Computed values

When the neutral point defect V_Cu (13-fold site) in Au₄Cu₃ in I4/mmm, No. 139 (Cu-rich limit, 35-atom supercell) is calculated with r2SCAN+SOC (remark: doubtful: it includes the strain energy of another functional's geometry), the formation enthalpy is 0.6 eV.
We ran HLE17 on a neutral O interstitial in Ag5InF8 in I-4 (28-atom cell) and found that its total spin moment per cell is 2.001 Bohr magnetons and its largest atomic spin magnetic moment is 1.039 Bohr magnetons.
When the neutral point defect Tiᵢ in ZrTi₃O₈ in P-4m2, No. 115 (48-atom cell, chemical potentials of the pure elements) is calculated with r2SCAN meta-GGA (remark: doubtful), the formation enthalpy is 0.0 eV.
When Sn substituting for Ir in KPbIrH6 in P3m1 (12.5% Sn) is calculated with HSE06 hybrid DFT (remark: doubtful), the total spin moment per cell is 0.500 Bohr magnetons and the largest atomic spin magnetic moment is 0.067 Bohr magnetons.
When Y₆NiIn₂ in P-62m, No. 189 is calculated with r2SCAN+SOC, the mean density of states in a window of roughly ±0.4 eV centred on EF is 1.223 states/eV per atom.
We ran r2SCAN meta-GGA on the neutral point defect V_Y (site 2 of 3) in La₃Y₅S₈ in R-3m, No. 166 (periodic cell with 32 atoms) and found that its mean density of states in a window of roughly ±0.4 eV centred on EF is 0.420 states/eV per atom.
We ran optB86b-vdW on the (001) surface of Mg5Rh4Ga2 in P-1 (14.9 Å film) (remark: doubtful: it includes the strain energy of another functional's geometry) and found that its surface energy is 1.8 J/m2.
When the (100) facet of MoCo₂Ni in I-4m2, No. 119 (film thickness 3.5 Å) is calculated with DFT (PBEsol), the surface energy is 3.0 J/m2.
We ran BEEF-vdW on a neutral vanadium self-interstitial in Ca₂VN₃ in Cmc2₁, No. 36 (periodic cell with 36 atoms) and found that its total spin moment per cell is 1 Bohr magnetons and its largest atomic spin magnetic moment is 0.530 Bohr magnetons.
We ran DFT (PBEsol) on the point defect Zn_In (site 2 of 2) in Rb₄In₂S₅ in P-1, No. 2 (1 of 8 replaced) and found that its substitution energy is 1.3 eV.
When CaZn₂Al₂ in P4/nmm, No. 129 is calculated with DFT-LDA (remark: doubtful: it includes the strain energy of another functional's geometry), the ΔHf is -0.3 eV per atom.
We ran MVS on the (10-10) facet of PtAu in P6₃/mmc, No. 194 (film thickness 9.7 Å) (remark: doubtful) and found that its mean density of states in a window of roughly ±0.4 eV centred on EF is 0.593 states/eV per atom.